Crystal	Space group	System	Method	Remark	B0 [GPa]
Mn3Fe3Ga2	C2/m	-	PET-OMat-S (machine-learned potential)	-	142
Mg5Zn2O7	I4/mmm	-	GGA-PBE	-	156
CaZnO2	P3m1	at 0.5 GPa	CHGNet 0.3.0 (machine-learned potential)	-	96
FeCoAu	Pmm2	-	EAM (force field)	-	158
ZnPbSeTe	P3m1	-	MACE-MPA-0 (machine-learned potential)	doubtful: the cell is unstable against strain in DFT	23
ScAuO2	R-3m	at 10 GPa	SevenNet-l3i5 (machine-learned potential)	-	168
InGaO3	R-3	-	GGA-PBE	-	171
WCoGe2Si2	P4/mmm	-	GGA-PBEsol	-	186
Zr3GeO8	Cmmm	-	r²SCAN	-	224
Sn2SSe	Pmc21	-	rVV10	-	31
PtIrSi2	Pmn21	-	MACE-MPA-0 (machine-learned potential)	-	213
Ge2Si	Cmcm	-	PET-OMAD-S (machine-learned potential)	-	72